Simulation summary

LaCuOSe (P4/nmm), -1% uniaxial strain along [100] | PBEsol | energy relative to the unstrained cell: 0.812 meV/atom | uniaxial stress, positive in tension: -1.423 GPa
Li2TiO3 (Immm), +1.12% shear strain between [001] and [100] | PET-MAD-S 1.6 (machine-learned potential) | energy relative to the unstrained cell: 0.057 meV/atom | shear stress: 0.243 GPa
bixbyite In2O3, -3% biaxial strain in (001), no Poisson relaxation | PBEsol | energy relative to the unstrained cell: 29.58 meV/atom | mean in-plane stress, positive in tension: -12.36 GPa
cubic Na2S, +1.6% biaxial strain in (001), no Poisson relaxation | PBE | energy relative to the unstrained cell: 2.170 meV/atom | mean in-plane stress, positive in tension: 1.047 GPa
Zn6CdSe3Te4 (R3m), biaxial ε_∥ = +1%, (0001) plane | r2SCAN | energy relative to the unstrained cell: 1.597 meV/atom | mean in-plane stress, positive in tension: 1.024 GPa
SnInAg6 (P4/mmm), biaxial ε_∥ = +3%, (001) plane | PET-OMat-S (machine-learned potential) | energy relative to the unstrained cell: 1.947 meV/atom | mean in-plane stress, positive in tension: 0.467 GPa
NiCo4Si10 (R-3m), biaxial ε_∥ = +2.4%, (10-10) plane | LDA (remark: doubtful) | energy relative to the unstrained cell: 13.74 meV/atom
ordered InP0.75Sb0.25 (Amm2), +1.2% uniaxial strain parallel to [010] | PBE | energy relative to the unstrained cell: 0.916 meV/atom | uniaxial stress, positive in tension: 0.851 GPa